Relaxed structures from a DFT study of Bi on As's site at the perfect screw dislocation in GaAs (F-43m)

They can include metastable forms and reference structures, such as a clean host or a free molecule. Learned potentials proposed many of the starting structures, and made any amorphous part.

The defect in the dipole's cell (As287BiGa288, charge -1, net moment 1 μB), relaxed in r2SCAN:
576
Lattice="21.2493 -19.6576 2.0034 20.655 19.6576 -2.0062 0 0 16.0337" pbc="T T T"
Ga 30.105 10.239 -0.962
Ga 13.842 6.888 -0.678
As 13.845 9.34 -0.749
As 27.771 9.484 -0.745
As 25.463 6.185 -0.556
Ga 16.158 10.175 -0.597
Ga 23.126 10.261 -0.563
As 16.156 12.63 -0.561
Ga 25.43 13.563 -0.587
As 18.513 6.121 -0.503
Ga 20.824 6.963 -0.484
As 20.813 9.418 -0.526
As 23.117 12.718 -0.502
Ga 18.464 13.475 -0.472
Ga 18.542 3.668 -0.359
As 18.443 15.928 -0.323
Ga 20.74 16.784 -0.292
Ga 40.739 0.399 0.027
As 20.664 19.233 -0.023
Ga 5.792 0.485 0.115
Ga 29.755 0.726 0.348
As 25.69 -3.659 0.373
Ga 14.122 -2.955 0.381
As 5.689 2.924 0.387
Ga 28.011 -2.824 0.457
Ga 35.995 3.631 0.452
As 33.695 2.777 0.646
Ga 8.004 3.697 0.62
As 11.853 -3.88 0.695
As 8.01 6.161 0.732
As 30.404 -6.965 0.828
Ga 11.811 -6.295 0.777
Ga 31.286 6.961 0.922
As 10.338 9.397 0.98
As 31.291 9.42 0.993
As 9.459 -6.963 1.126
Ga 10.331 6.939 1.061
Ga 32.733 -6.212 1.19
As 32.733 -3.76 1.246
As 28.929 6.298 1.24
Ga 12.672 10.165 1.215
As 12.728 2.784 1.329
Ga 28.939 3.885 1.345
Ga 26.613 10.29 1.303
As 15.02 6.087 1.372
As 17.328 9.375 1.425
As 24.297 9.456 1.427
As 26.615 12.75 1.371
Ga 14.983 13.449 1.429
Ga 7.042 -2.765 1.531
Ga 15.033 3.631 1.519
As 21.992 6.154 1.529
Ga 17.335 6.92 1.476
Ga 24.304 6.999 1.457
Ga 19.64 10.216 1.477
As 19.628 12.671 1.527
Ga 21.936 13.515 1.525
As 4.741 -3.635 1.589
Ga 35.042 -2.937 1.569
As 26.661 2.905 1.587
As 10.711 -0.567 1.659
As 19.711 2.849 1.682
Ga 22.015 3.698 1.671
As 21.903 15.967 1.683
Ga 12.945 0.369 1.916
Ga 26.561 0.428 1.913
As 17.497 -0.456 2.022
As 34.947 -0.497 1.953
As 24.298 -0.401 1.988
Ga 2.283 0.44 2.008
Ga 19.789 0.401 1.97
Ga 37.249 0.363 2.021
As 6.961 -0.33 2.098
As 20.009 -16.808 2.301
Ga 22.309 -15.953 2.312
As 22.193 -3.694 2.283
Ga 17.569 -2.906 2.272
Ga 24.496 -2.84 2.319
As 22.283 -13.499 2.448
As 19.92 -6.988 2.441
Ga 22.229 -6.145 2.443
As 15.268 -3.752 2.403
As 37.172 2.808 2.403
Ga 4.534 3.733 2.408
Ga 17.631 -12.736 2.499
Ga 24.594 -12.662 2.517
As 17.622 -10.28 2.548
As 24.591 -10.205 2.545
Ga 19.934 -9.442 2.493
Ga 15.279 -6.206 2.541
As 15.318 -13.566 2.603
As 26.906 -6.909 2.595
As 29.26 -3.633 2.574
Ga 10.612 -2.912 2.614
Ga 26.904 -9.361 2.673
As 9.177 3.014 2.721
Ga 12.966 -9.474 2.767
As 12.969 -7.025 2.778
Ga 29.236 -6.095 2.764
Ga 30.014 0.639 2.84
Ga 32.48 3.653 2.785
As 32.477 6.117 2.855
Ga 9.078 0.61 3.068
As 11.525 6.106 3.134
Ga 30.111 10.251 3.052
As 33.926 -7.048 3.21
Ga 8.289 -6.096 3.195
Ga 31.576 -2.88 3.221
Ga 11.525 3.641 3.228
As 30.13 3.033 3.279
Ga 13.846 6.91 3.335
Ga 27.774 7.032 3.301
As 13.84 9.367 3.265
As 27.778 9.484 3.285
As 8.315 -3.625 3.366
Ga 16.157 10.188 3.411
Ga 23.123 10.254 3.447
As 16.15 12.643 3.447
Ga 25.426 13.554 3.414
As 18.506 6.11 3.504
As 25.465 6.189 3.456
Ga 20.818 6.956 3.522
As 20.81 9.411 3.48
As 23.114 12.709 3.503
Ga 18.459 13.482 3.538
As 36.218 -3.757 3.571
As 16.219 2.807 3.583
Ga 25.491 3.731 3.575
Ga 38.518 -2.909 3.698
Ga 3.545 -2.83 3.651
As 23.184 2.888 3.694
Ga 18.531 3.654 3.651
As 18.43 15.936 3.686
Ga 20.729 16.79 3.72
As 27.907 -0.317 3.866
As 38.465 -0.459 3.97
As 3.391 -0.392 3.993
As 20.945 -0.426 4.001
Ga 16.261 0.369 3.965
Ga 23.219 0.437 3.979
Ga 40.751 0.4 4.015
As 20.65 19.239 3.999
As 31.599 -0.614 4.129
As 13.933 -0.484 4.068
Ga 33.824 0.325 4.062
Ga 5.656 0.443 4.076
As 23.481 -16.769 4.292
Ga 18.823 -16.002 4.339
As 18.735 -3.729 4.291
Ga 21.035 -2.875 4.259
Ga 18.76 -6.182 4.44
As 25.705 -3.632 4.379
Ga 14.077 -2.927 4.389
Ga 28.016 -2.753 4.426
As 5.711 2.91 4.395
As 18.801 -13.543 4.481
As 25.763 -13.471 4.528
Ga 21.112 -12.698 4.462
As 21.105 -10.24 4.499
Ga 23.42 -9.397 4.533
As 16.451 -7.021 4.531
As 23.413 -6.94 4.47
Ga 35.967 3.614 4.474
Ga 16.457 -9.475 4.57
Ga 25.73 -6.091 4.556
Ga 14.146 -12.758 4.656
Ga 28.077 -12.648 4.696
As 14.145 -10.306 4.721
As 28.079 -10.196 4.7
As 11.744 -3.661 4.681
As 33.666 2.758 4.672
Ga 7.998 3.837 4.679
As 30.416 -6.955 4.835
Ga 11.758 -6.146 4.778
As 7.99 6.258 4.754
Ga 30.406 -9.409 4.927
Ga 31.281 6.939 4.929
As 10.341 9.417 4.984
As 31.286 9.403 4.998
As 9.45 -6.942 5.144
Ga 10.336 6.96 5.064
Ga 32.762 -6.245 5.187
As 32.777 -3.827 5.227
Ga 12.668 10.19 5.239
As 28.957 6.17 5.253
Ga 26.6 10.3 5.311
As 12.721 2.732 5.366
Ga 28.964 3.7 5.384
As 15.017 6.065 5.376
As 17.327 9.372 5.428
As 24.292 9.45 5.436
As 26.598 12.75 5.383
Ga 14.984 13.451 5.447
Ga 7.061 -2.807 5.504
Ga 15.03 3.603 5.535
As 21.986 6.156 5.537
Ga 17.33 6.913 5.483
Ga 24.298 6.992 5.467
Ga 19.64 10.215 5.483
As 19.634 12.672 5.53
Ga 21.943 13.519 5.53
As 4.747 -3.651 5.588
Ga 35.053 -2.941 5.586
As 26.644 2.922 5.595
Ga 9.042 0.557 5.672
As 19.71 2.848 5.687
Ga 22.015 3.702 5.674
As 21.915 15.975 5.683
Ga 19.771 0.399 5.949
Ga 26.744 0.477 5.857
As 17.491 -0.464 5.97
As 35.078 -0.499 5.972
As 6.835 -0.386 6.026
As 24.433 -0.379 5.985
Ga 37.331 0.36 6.022
Ga 12.848 0.328 6.131
Ga 2.284 0.441 6.053
As 20.008 -16.809 6.306
Ga 22.308 -15.959 6.316
As 22.21 -3.683 6.297
Ga 17.559 -2.911 6.267
Ga 24.516 -2.824 6.328
As 15.26 -3.762 6.384
As 37.186 2.802 6.406
Ga 4.531 3.732 6.389
As 22.288 -13.503 6.454
Ga 17.623 -12.741 6.511
Ga 24.599 -12.659 6.526
Ga 19.934 -9.44 6.505
As 19.926 -6.984 6.454
Ga 15.275 -6.215 6.536
Ga 22.239 -6.138 6.452
As 15.31 -13.578 6.623
As 17.621 -10.282 6.561
As 24.593 -10.204 6.551
As 26.909 -6.918 6.598
As 29.246 -3.627 6.567
Ga 12.959 -9.482 6.742
Ga 26.912 -9.376 6.675
As 12.957 -7.026 6.725
As 9.171 2.87 6.652
Ga 29.231 -6.084 6.764
Ga 10.609 -3.014 6.828
Ga 32.425 3.616 6.816
As 32.457 6.092 6.869
Ga 31.584 -2.925 7.147
As 10.694 -0.589 7.083
As 31.669 -0.51 7.057
As 11.51 6.101 7.133
Ga 30.104 10.237 7.056
As 33.917 -7.018 7.245
Ga 8.267 -6.104 7.216
Ga 11.481 3.64 7.202
Ga 13.843 6.886 7.333
Ga 27.773 7.025 7.263
As 13.848 9.337 7.257
As 27.773 9.473 7.271
As 8.272 -3.647 7.406
As 30.113 2.857 7.364
Ga 16.159 10.177 7.418
Ga 25.428 13.566 7.429
As 18.512 6.121 7.512
As 25.466 6.18 7.461
Ga 20.822 6.964 7.532
As 20.812 9.419 7.489
Ga 23.125 10.262 7.454
As 16.158 12.631 7.452
As 23.116 12.719 7.514
Ga 18.465 13.474 7.543
As 36.218 -3.757 7.594
As 16.242 2.812 7.599
Ga 25.49 3.722 7.61
Ga 38.514 -2.908 7.717
Ga 3.561 -2.822 7.652
As 23.179 2.887 7.698
Ga 18.54 3.669 7.656
As 18.444 15.927 7.689
Ga 20.742 16.784 7.722
Ga 23.227 0.434 7.941
As 38.456 -0.46 8.008
As 3.493 -0.379 8.005
As 20.929 -0.421 7.989
As 27.784 -0.388 7.959
Ga 33.774 0.3 7.981
Ga 16.422 0.377 7.968
Ga 40.733 0.4 8.038
As 20.669 19.234 7.983
As 14.182 -0.506 8.055
Ga 5.794 0.485 8.129
As 23.476 -16.766 8.303
Ga 18.827 -15.997 8.347
As 18.722 -3.722 8.295
Ga 21.025 -2.87 8.261
Ga 18.75 -6.178 8.446
As 25.697 -3.658 8.392
Ga 14.12 -2.956 8.398
Ga 29.988 0.54 8.407
As 5.689 2.924 8.402
As 18.805 -13.542 8.488
As 25.766 -13.47 8.539
Ga 21.114 -12.699 8.466
As 21.107 -10.244 8.506
Ga 23.42 -9.403 8.541
As 16.438 -7.017 8.54
As 23.41 -6.949 8.479
Ga 28.011 -2.806 8.458
Ga 35.972 3.608 8.47
Ga 16.444 -9.475 8.578
Ga 25.726 -6.109 8.562
Ga 8.004 3.697 8.635
Ga 14.125 -12.755 8.666
Ga 28.073 -12.627 8.739
As 14.122 -10.288 8.729
As 28.079 -10.179 8.725
As 11.852 -3.881 8.712
As 33.675 2.738 8.665
As 8.01 6.161 8.746
As 30.412 -6.941 8.84
Ga 11.809 -6.297 8.794
Ga 30.412 -9.403 8.938
Ga 31.286 6.954 8.934
As 10.339 9.397 8.99
As 31.29 9.414 9.008
As 9.458 -6.965 9.143
Ga 10.331 6.939 9.074
Ga 32.729 -6.155 9.201
As 28.937 6.263 9.248
Ga 12.675 10.157 9.216
As 32.724 -3.687 9.264
As 12.727 2.783 9.345
Ga 28.96 3.839 9.33
Ga 26.612 10.291 9.314
As 15.02 6.085 9.385
As 17.328 9.375 9.44
As 24.296 9.456 9.442
As 26.614 12.751 9.385
Ga 14.988 13.443 9.446
Ga 7.041 -2.764 9.547
Ga 15.032 3.63 9.534
As 21.99 6.155 9.544
Ga 17.334 6.92 9.492
Ga 24.303 6.999 9.469
Ga 19.639 10.216 9.493
As 19.629 12.67 9.543
Ga 21.936 13.515 9.542
As 4.74 -3.633 9.605
Ga 35.045 -2.931 9.6
As 26.669 2.903 9.605
As 10.71 -0.567 9.677
As 19.709 2.849 9.696
Ga 22.012 3.699 9.683
As 21.904 15.968 9.698
Ga 12.943 0.369 9.933
Ga 26.609 0.427 9.912
As 17.495 -0.456 10.036
As 34.972 -0.488 9.964
As 24.334 -0.397 9.999
Ga 2.288 0.44 10.02
Ga 19.786 0.401 9.98
Ga 37.266 0.373 10.034
As 6.96 -0.33 10.114
As 20.007 -16.808 10.316
Ga 22.308 -15.953 10.328
As 22.196 -3.693 10.299
Ga 17.568 -2.907 10.288
Ga 24.499 -2.838 10.332
As 15.267 -3.753 10.419
As 37.177 2.814 10.418
Ga 4.534 3.731 10.424
As 22.284 -13.499 10.463
Ga 17.623 -12.745 10.515
Ga 24.595 -12.661 10.533
Ga 19.931 -9.445 10.509
As 19.921 -6.989 10.457
Ga 22.231 -6.146 10.457
As 15.31 -13.582 10.62
As 17.619 -10.286 10.564
As 24.593 -10.204 10.561
As 26.912 -6.905 10.613
Ga 15.278 -6.207 10.557
As 29.267 -3.627 10.597
Ga 10.611 -2.912 10.631
Ga 26.907 -9.359 10.69
As 9.176 3.013 10.737
Ga 12.964 -9.478 10.783
As 12.968 -7.027 10.794
Ga 29.244 -6.093 10.784
Ga 32.481 3.647 10.784
Ga 29.988 0.648 10.918
As 32.474 6.113 10.872
Ga 9.077 0.609 11.085
As 11.525 6.105 11.149
Ga 30.111 10.251 11.064
As 33.935 -7.058 11.195
Ga 8.288 -6.096 11.211
Ga 11.525 3.64 11.244
Ga 31.582 -2.917 11.294
As 30.128 3.042 11.307
Ga 13.846 6.907 11.348
Ga 27.773 7.031 11.295
As 13.84 9.362 11.274
As 27.777 9.483 11.292
As 8.314 -3.625 11.382
Ga 16.157 10.183 11.427
Ga 25.425 13.555 11.429
As 18.505 6.11 11.52
As 25.464 6.19 11.468
Ga 20.817 6.956 11.538
As 20.809 9.412 11.497
Ga 23.122 10.254 11.462
As 16.153 12.637 11.463
As 23.114 12.71 11.519
As 36.231 -3.761 11.588
As 16.218 2.808 11.6
Ga 25.486 3.733 11.583
Ga 18.461 13.48 11.555
Ga 38.53 -2.91 11.714
Ga 3.546 -2.829 11.668
As 23.18 2.889 11.705
Ga 18.529 3.655 11.666
As 18.437 15.934 11.703
Ga 20.734 16.789 11.737
As 27.9 -0.333 11.912
As 38.493 -0.459 11.972
As 3.39 -0.391 12.008
As 20.942 -0.427 12.007
Ga 16.26 0.37 11.98
Ga 23.215 0.438 11.974
Ga 40.772 0.4 12.025
As 20.653 19.238 12.018
As 13.933 -0.483 12.084
Ga 5.655 0.441 12.093
Ga 33.923 0.363 12.067
As 31.683 -0.575 12.155
As 23.482 -16.77 12.307
As 18.734 -3.729 12.306
Ga 21.033 -2.875 12.273
Ga 18.827 -15.999 12.355
As 25.694 -3.641 12.398
Ga 14.077 -2.927 12.405
Ga 28.003 -2.775 12.444
As 5.71 2.909 12.412
As 18.802 -13.542 12.498
As 25.762 -13.474 12.544
Ga 21.112 -12.698 12.477
As 21.103 -10.241 12.515
Ga 23.418 -9.401 12.548
As 16.451 -7.022 12.547
As 23.408 -6.944 12.486
Ga 18.759 -6.182 12.455
Ga 35.985 3.626 12.491
Ga 16.456 -9.477 12.585
Ga 25.725 -6.101 12.571
Ga 14.144 -12.761 12.67
Ga 28.076 -12.655 12.712
As 14.145 -10.308 12.737
As 28.077 -10.205 12.716
As 11.744 -3.661 12.697
As 33.679 2.778 12.682
Ga 7.997 3.833 12.695
Ga 11.758 -6.146 12.794
As 7.988 6.254 12.771
Ga 30.405 -9.426 12.942
As 30.414 -6.974 12.853
Ga 31.28 6.946 12.939
As 10.341 9.407 13.002
As 31.286 9.408 13.013
Ga 10.335 6.953 13.082
As 9.45 -6.942 13.159
Ga 32.776 -6.315 13.183
As 32.818 -3.904 13.226
As 28.946 6.204 13.262
Ga 12.673 10.169 13.254
Ga 26.601 10.299 13.322
As 12.72 2.733 13.384
Ga 28.936 3.749 13.375
As 15.015 6.068 13.395
As 17.327 9.37 13.447
As 26.598 12.75 13.397
Ga 7.061 -2.807 13.521
Ga 17.33 6.912 13.501
Ga 24.298 6.993 13.48
As 24.292 9.451 13.452
Ga 19.64 10.214 13.501
As 19.633 12.671 13.549
Ga 14.986 13.438 13.463
Ga 21.944 13.519 13.548
As 4.747 -3.651 13.604
Ga 35.077 -2.952 13.607
As 26.632 2.929 13.607
Ga 15.03 3.605 13.553
As 21.986 6.156 13.552
Ga 9.041 0.557 13.691
As 19.709 2.849 13.702
Ga 22.014 3.702 13.688
As 21.916 15.974 13.702
Ga 26.692 0.482 13.859
As 17.491 -0.463 13.984
As 35.152 -0.498 13.967
As 6.833 -0.386 14.044
As 24.397 -0.381 13.991
Ga 19.771 0.399 13.959
Ga 37.395 0.37 14.028
Ga 12.849 0.329 14.148
Ga 2.286 0.439 14.072
As 20.012 -16.81 14.32
Ga 22.31 -15.961 14.331
As 22.204 -3.685 14.313
Ga 17.559 -2.91 14.283
Ga 24.508 -2.825 14.346
As 15.26 -3.761 14.4
As 37.2 2.808 14.422
Ga 4.53 3.729 14.407
As 22.285 -13.508 14.47
Ga 17.627 -12.737 14.528
Ga 24.594 -12.669 14.542
Ga 19.935 -9.44 14.521
As 19.925 -6.984 14.47
Ga 22.236 -6.14 14.469
As 15.314 -13.57 14.639
As 17.622 -10.279 14.577
As 24.581 -10.218 14.568
As 26.88 -6.953 14.616
Ga 15.276 -6.214 14.552
As 29.196 -3.709 14.589
Ga 26.898 -9.403 14.693
As 12.958 -7.025 14.741
As 9.171 2.87 14.67
Ga 12.96 -9.479 14.757
Ga 29.2 -6.153 14.786
Ga 10.61 -3.013 14.844
Ga 32.438 3.635 14.829
As 32.456 6.106 14.883
Bi 31.575 -0.572 14.953
As 10.695 -0.589 15.1
Ga 8.267 -6.104 15.231
Ga 31.562 -3.211 15.152
Ga 11.48 3.64 15.22
As 11.509 6.101 15.153
As 33.923 -7.045 15.259
Ga 27.764 7.04 15.281
As 8.272 -3.647 15.422
As 30.083 2.973 15.369
As 36.229 -3.768 15.612
As 16.243 2.813 15.616
Ga 25.484 3.727 15.626
Ga 38.523 -2.909 15.734
Ga 3.562 -2.823 15.67
As 23.175 2.889 15.715
As 38.464 -0.463 16.034
As 3.491 -0.38 16.027
As 20.918 -0.421 16.005
As 27.671 -0.406 15.964
Ga 16.425 0.378 15.985
Ga 23.211 0.436 15.956
Ga 33.917 0.38 15.96
As 14.184 -0.505 16.072
As 23.476 -16.768 16.321
As 18.72 -3.722 16.312
Ga 21.022 -2.87 16.279
Ga 18.839 -15.992 16.363
As 18.81 -13.538 16.504
Ga 21.117 -12.698 16.483
As 21.106 -10.243 16.524
As 23.405 -6.951 16.497
Ga 18.75 -6.177 16.464
As 25.763 -13.474 16.556
Ga 16.445 -9.472 16.595
Ga 23.418 -9.405 16.558
As 16.438 -7.015 16.556
Ga 25.719 -6.113 16.581
Ga 14.128 -12.747 16.681
As 14.123 -10.282 16.745
As 28.074 -10.19 16.743
Ga 28.07 -12.635 16.758
Ga 30.409 -9.421 16.958
